DFT results

crystal  system  theory  remark  result
low-density amorphous InGaZnO4 (5.53 g/cm³)  In atom (neighbours O at 2.07, 2.11, 2.13, 2.15 and 2.23 Å; nearest metal Ga at 3.20 Å; 2.54 Å from the defect) at an O vacancy (charge +1; the missing O was bonded to 3 In and 1 Ga; nearest metals Ga at 1.8 Å, In at 2.3 Å, In at 2.5 Å, In at 2.7 Å and Ga at 3.3 Å)  LAK on r2SCAN geometries  a learned potential made the glass; this form is never the stable one in HSE06  integrated s spin density within the atom's PAW sphere 0.001 electrons; p-projected spin density integrated over the atomic PAW sphere 0.000 electrons; spin-up minus spin-down d occupation in the atom's PAW sphere 0.001 electrons
amorphous InGaZnO_x (In/Ga/Zn molar ratio 1/3/6)  H atom (neighbours Zn at 1.70 Å (which has 4 O), In at 2.30 Å (4 O); nearest O at 2.31 and 2.46 Å) at interstitial H (charge 0; as H on metal; nearest metals Zn at 1.7 Å, In at 2.3 Å, Zn at 2.5 Å, Ga at 2.6 Å and Ga at 3.2 Å)  LAK on r2SCAN geometries  a learned potential made the glass; the structure isn't a minimum in HSE06; this form is never the stable one in HSE06  integrated s spin density within the atom's PAW sphere 0.207 electrons